| Compound | Case | Theory | E_def(surface) [eV] | Adsorbate deformation energy [eV] | Interaction energy between the deformed adsorbate and the deformed surface [eV] | E_c^nl contribution to E_ads [eV] | ZPE change on adsorption [eV] | Highest harmonic wavenumber of the adsorbate [1/cm] |
|---|---|---|---|---|---|---|---|---|
| NH₃ adsorption on the pristine 2×1 diamond(100) surface with symmetric dimers | non-dissociative adsorption, θ = 0.99 nm⁻² | r2SCAN+rVV10 | 0.91 | 0.05 | -1.98 | -0.21 | 0.18 | 3412 |